Computed values

crystal, system, theory, remark, net charge of the reacting Sn atom from Bader analysis of the transition state [e], net charge of the reacting Br atom from Bader analysis of the transition state [e], net charge of the reacting O atom from Bader analysis of the transition state [e], net charge of the reacting H atom from Bader analysis of the transition state [e]
"hydroxylated rutile SnO2(110) (4.7 terminal OH nm⁻², 4.7 bridging OH nm⁻²)", "reaction O-SnBr3* + H2O → O-SnBr2(OH)* + HBr (co-reactant's ligand exchange; following O-H* + SnBr4 → O-SnBr3* + HBr; the grafted Sn is bonded to one O and one OH of the surface), 1.29 nm² cell", r2SCAN+rVV10, sensitive to the slab's thickness, 2.21, -0.47, -1.20, 0.39